Simulation summary

DFT-HSE06 run on La5AgZn4, slab model of the (110) surface, around 8 angstroms thick, outermost silver swapped out for lithium finished: DOS within ~0.2 eV of EF = 0.699 states/eV per atom
DFT-r2SCAN run on BeGePAs (space group Cc, No. 9) finished: calculated width of the largest electronic gap close to EF = 0.968 eV, calculated HOMO-LUMO gap = 0.968 eV
DFT-r2SCAN run on GaAlTe3 (space group Cc, No. 9) finished: hole conductivity effective mass (directional harmonic mean) = 0.357 mₑ
DFT-PBEsol run on VNbCSn (space group P-6m2, No. 187) finished: elastic stiffness c33 = 277.5 GPa, elastic stiffness c44 = 102.0 GPa, Poisson's ratio (Hill) = 0.279, aggregate compressional wave velocity VP = 6.053 km/s, transverse sound velocity vt of the polycrystalline aggregate = 3.354 km/s, Debye temperature from elastic wave velocities = 458.0 K
DFT-HSE06 run on (110) Ta4NbW surface (space group P4/mmm, No. 123), t_film = 4.6 Å (remark: doubtful) finished: DOS within ~0.2 eV of EF = 1.007 states/eV per atom
HSEsol run on HgZnS2, slab model of the (11-20) surface, slab thickness of about 8 Å, indexed in the ordered cell, S atoms nearest the surface replaced with Se finished: calculated bandgap = 2.29 eV
DFT-r2SCAN run on (11-20) PbAl2ZrO6 surface (space group P-3m1, No. 164), t_film = 3.4 Å finished: valence band maximum below the vacuum level = 5.23 eV
DFT-PBEsol run on (10-10) SrPd2In surface (space group P63/mmc, No. 194), t_film = 4.0 Å finished: γ_surf = 1.16 J m-2
DFT-PBEsol run on (100) CoTi2S4 surface (space group C2/m, No. 12), t_film = 5.5 Å finished: average nearest-neighbor distance = 2.213 angstrom, distance between the top and bottom atomic planes of the slab = 4.614 angstrom, separation of the closest pair of atoms = 2.200 angstrom
DFT-PBEsol run on CaSn2Ge2O9 (space group C2, No. 5) finished: conduction-band effective mass = 0.32 mₑ
r2SCAN+rVV10 run on MnFeGe (space group Pmmn), Co substituting for Fe, 1 in 8 finished: DOS within ~0.4 eV of EF = 0.496 states/eV per atom, spin polarization near EF = -33.52 %, total spin moment per cell = 43.55 μ_B, largest atomic spin magnetic moment = 3.400 μ_B
PET-OMat-S (machine-learned potential) run on (110) V3W surface (space group Fm-3m, No. 225), t_film = 6.4 Å finished: γ_surf = 2.60 J m-2
DFT-r2SCAN run on Pb4SSeTe2 (space group P2/m, No. 10) finished: unit-cell parameter a = 7.712 angstrom, unit cell dimension b = 4.460 angstrom, cell parameter along the c axis = 7.729 angstrom
MACE-MPA-0 (machine-learned potential) run on Ga5N2P3 (space group Imm2, No. 44) finished: bulk modulus B0 = 80 GPa
DFT-r2SCAN run on Zn2Si (space group Fm-3m, No. 225) finished: DOS within ~0.4 eV of EF = 0.225 states/eV per atom
vdW-DF2 run on chalcopyrite AGSe (space group I-42d, No. 122), Ru substitutional on Ga, 1/10 substitution (remark: doubtful: the moment doesn't fit the electron count, so bands are partly filled on this k-mesh) finished: total spin moment per cell = 0.749 μ_B, largest atomic spin magnetic moment = 0.527 μ_B
r2SCAN+rVV10 run on Ta3MoIr8Co4 (space group Cm, No. 8) finished: DOS within ~0.4 eV of EF = 0.579 states/eV per atom
DFT-PBEsol run on Ba2Mg2ScBi4 (space group C2/m) finished: bulk modulus B0 = 36 GPa
DFT-PBEsol run on GaAl4P2As3 (space group Cm, No. 8), Zn substitutional on Al (site 3 of 4), 1/12 substitution finished: calculated width of the largest electronic gap close to EF = 1.316 eV, calculated HOMO-LUMO gap = 0.000 eV
DFT-HSE06 run on SnSb2Te4 (space group R-3m), Co substituting for Sb, 1 in 8 finished: calculated width of the largest electronic gap close to EF = 0.542 eV, calculated HOMO-LUMO gap = 0.542 eV
DFT-PBEsol run on Ga4BP4Sb, slab model of the (11-20) surface, ~8 Å thick, indexed on the ordered crystal's axes finished: CBM depth below vacuum = 4.42 eV
DFT (LDA) run on (0001) Ba3IrC3N3 surface (space group P63/m, No. 176), t_film = 8.6 Å (remark: doubtful: it includes the strain energy of another functional's geometry) finished: γ_surf = 0.76 J m-2
PBEsol+U run on NbVO5 (space group P4/nmm, No. 129) finished: calculated bandgap = 1.81 eV
HSE06+D3(BJ) run on In5Ga3Se8 (space group Pm, No. 6), I substitutional on Se (site 8 of 8), 1/16 substitution finished: calculated width of the largest electronic gap close to EF = 1.043 eV, calculated HOMO-LUMO gap = 0.000 eV
DFT-r2SCAN run on LiCrBr4 (space group P2/m, No. 10), freestanding sheet, 3L finished: valence band maximum below the vacuum level = 6.71 eV
DFT-r2SCAN run on LiCoC4O4 (space group P-43m, No. 215) finished: calculated width of the largest electronic gap close to EF = 4.389 eV, calculated HOMO-LUMO gap = 4.389 eV
DFT-r2SCAN run on HfZrC2 (space group P3m1, No. 156), Ta substitutional on Zr (site 2 of 3), 1/9 substitution finished: unit-cell parameter a = 3.295 angstrom, cell parameter along the c axis = 16.14 angstrom, mean dopant–neighbour distance over the 6 closest atoms = 2.275 angstrom, relative change in volume per atom = -1.023 %
PBEsol+DMFT run on RhNiP (space group P4/nmm, No. 129) finished: largest persistent d-electron local moment in the paramagnet = 0.023 μ_B, largest instantaneous d-electron local moment = 1.188 μ_B, QP mass enhancement = 1.146
HISS run on RhIr2Te6 (space group C2/m, No. 12) finished: DOS within ~0.4 eV of EF = 0.186 states/eV per atom
SevenNet-l3i5 (machine-learned potential) run on BaSr3Ir2O8 (space group Amm2) (remark: doubtful: the cell and its end members may not have kept one structure) finished: mixing enthalpy with respect to I4/mmm Ba2IrO4 and I4/mmm Sr2IrO4 = 7.842 meV per atom
DFT-r2SCAN run on (11-20) Cs2PdTeO6 surface (space group P-3m1, No. 164), t_film = 12.8 Å finished: valence band maximum below the vacuum level = 6.11 eV
DFT-PBEsol run on K2CrOF5 (space group C2/c, No. 15) finished: largest atomic spin magnetic moment = 0.836 μ_B